Calculated properties

| formula | system | theory | remark | result |
|---|---|---|---|---|
| Ga0.75Sc0.25N (wurtzite), In content 4.17% of cation sites | stress-free, one quasi-random Ga34Sc12In2N48 cell | HSE06 on r2SCAN+rVV10 geometries | this method missed its lab check | calculated band gap (counting any defect levels) 3.48 eV |
| a (110) superlattice of perovskite SrTiO3 and CaTiO3 | 1 and 1 cation planes in turn, stress-free, space group P42mc | DD-PBE0 on r2SCAN+rVV10 geometries | not checked against measurements | calculated band gap 3.76 eV |
| cubic rocksalt (B1) AlN with 16.7% erbium substitution on the cation sublattice | stress-free, one quasi-random Al40Er8N48 cell | HSE06 on r2SCAN+rVV10 geometries | this method missed its lab check; 4f levels left out | calculated band gap (counting any defect levels) 3.25 eV |
| vacancy-compensated Ti-doped rocksalt Al0.67Sc0.33N (Ti on 18.8% and vacancies on 6.25% of all cation sites) | stress-free, one quasi-random Al20Sc16Ti9N48 cell | HSE06 on r2SCAN+rVV10 geometries | this method missed its lab check | calculated band gap (counting any defect levels) 1.14 eV |
| wurtzite Al0.67Sc0.33N with Zn on 12.5% of the cation sites and compensating vacancies on 4.17% of the N sites | stress-free, one quasi-random Al26Sc16Zn6N46 cell | r2SCAN+rVV10 | the same calculation in HSE06 missed its lab check | calculated band gap (counting any defect levels) 1.29 eV |
| Al-doped monoclinic Hf0.5Zr0.5O2 (P21/c) with Al on 12.5% of cation sites and charge-compensating vacancies on 3.12% of O sites | clamped to the polar phase's (111) plane at +2% biaxial strain, in its own lowest orientation, one quasi-random Hf14Zr14Al4O62 cell | HSE06 on r2SCAN+rVV10 geometries | not checked against measurements | calculated band gap (counting any defect levels) 5.05 eV |
| MoSe2/MoSe2/WSe2 trilayer (bottom to top) with AbA CaC AbA stacking | sites lettered from the bottom, anions in capitals, strained to a common lattice | DFT-LDA | not checked against measurements | calculated band gap 0.97 eV |
| antipolar orthorhombic (Pbca) HfO2 with Si on 18.8% of the cation sites | stress-free, one quasi-random Hf26Si6O64 cell | GGA-PBEsol | not checked against measurements | calculated band gap (counting any defect levels) 3.80 eV |
| 5-layer stack of BN in Ab Ca Bc Cb Ba stacking | sites lettered from the bottom, anions in capitals | DFT-LDA | not checked against measurements | calculated band gap 4.06 eV |
| antipolar orthorhombic (Pbca) ZrO2 with Ge on 6.25% of the cation sites | clamped to the polar phase's (111) plane at +1% biaxial strain, in its own lowest orientation, one quasi-random Zr30Ge2O64 cell | DFT-LDA | not checked against measurements | calculated band gap (counting any defect levels) 3.12 eV |
| wurtzite-type AlN with calcium substituted on 25% and hafnium on 25% of the cation sites | stress-free, one quasi-random Al24Ca12Hf12N48 cell | r2SCAN+rVV10 | the same calculation in HSE06 missed its lab check | calculated band gap (counting any defect levels) 1.97 eV |
| (010) 180° domain wall in orthorhombic Pca21 HfO2 | with the tetragonal pattern kept and the polar layers shifted by half a cell, at +2% biaxial strain across the polar axis | r2SCAN+rVV10 | not checked against measurements | calculated band gap (of a single domain, on the supercell's k-mesh) 4.98 eV; calculated band gap (with the walls, on the supercell's k-mesh) 4.90 eV; valence band edge relative to a single domain's 0.08 eV; conduction band edge relative to a single domain's 0.00 eV |
| polar orthorhombic (Pca21) Hf0.5Zr0.5O2 with Nd on 12.5% of the cation sites and compensating vacancies on 3.12% of the O sites | stress-free, one quasi-random Hf14Zr14Nd4O62 cell | r²SCAN | not checked against measurements; 4f levels left out | calculated band gap (counting any defect levels) 4.15 eV |
| rocksalt SrO/BaO (111) superlattice | 1 and 1 cation planes in turn, stress-free, space group R-3m | DD-PBE0 on r2SCAN+rVV10 geometries | not checked against measurements | calculated band gap 4.67 eV |
| antipolar Pbca phase of ZrO2 with Mn substituted on 3.12% of the cation sites and 1.56% of the O sites vacant for charge compensation | stress-free, one quasi-random Zr31MnO63 cell | GGA-PBEsol | not checked against measurements | calculated band gap (counting any defect levels) 1.53 eV |
| perovskite SrTiO3 with 2 Hf for Ti in 8 formula units | one quasi-random cell, stress-free, space group Cmc21 | DFT-LDA | not checked against measurements; functionals give different space groups | calculated band gap 2.16 eV |
| Al0.75Sc0.25N (wurtzite), Gd content 2.08% of cation sites | stress-free, one quasi-random Al35Sc12GdN48 cell, lowest unconstrained path found for polarization reversal in 48 formula units | HSE06 on r2SCAN+rVV10 geometries | 4f levels left out | calculated band gap (at the transition state) 4.19 eV |
| wurtzite-type ZnO with lithium substituted on 8.33% and indium on 8.33% of the cation sites | stress-free, one quasi-random Zn40Li4In4O48 cell | HSE06 on r2SCAN+rVV10 geometries | this method missed its lab check | calculated band gap (counting any defect levels) 2.12 eV |
| antipolar orthorhombic (Pbca) Hf0.5Zr0.5O2 with Ti on 37.5% of the cation sites | stress-free, one quasi-random Ti12Hf10Zr10O64 cell | HSE06 on r2SCAN+rVV10 geometries | not checked against measurements | calculated band gap (counting any defect levels) 4.12 eV |
| Al0.67Sc0.33N (wurtzite), Gd content 2.08% of cation sites | stress-free, one quasi-random Al31Sc16GdN48 cell | HSE | this method missed its lab check; 4f levels left out | calculated band gap (counting any defect levels) 4.57 eV |
| AbA BcB-stacked WS2 bilayer at 0° twist | at +1% biaxial strain, sites lettered from the bottom, anions in capitals | rev-vdW-DF2 | not checked against measurements | calculated band gap 1.22 eV |
| tetragonal (P42/nmc) Hf0.5Zr0.5O2 with Ge on 6.25% of the cation sites | clamped to the polar phase's (111) plane at +1% biaxial strain, in its own lowest orientation, one quasi-random Hf15Zr15Ge2O64 cell | GGA-PBEsol | not checked against measurements; the tetragonal cell is distorted, and is tetragonal only on average | calculated band gap (counting any defect levels) 4.24 eV |
| TiO2:Al (rutile, 2 Al_Ti + 1 V_O in 16 f.u.) | lowest arrangement found, (110) film at -1% biaxial strain, space group Fmm2 | DD-PBE0 on r2SCAN+rVV10 geometries | not checked against measurements; the rutile cell can't hold a distortion that may lower it; for one orientation of the dopants | calculated band gap 3.36 eV |
| HfO2:B (Pca2₁, 12.5% cation-site substitution, 3.12% of O sites vacant for charge balance) | stress-free, one quasi-random Hf28B4O62 cell | HSE06 on r2SCAN+rVV10 geometries | not checked against measurements | calculated band gap (counting any defect levels) 5.48 eV |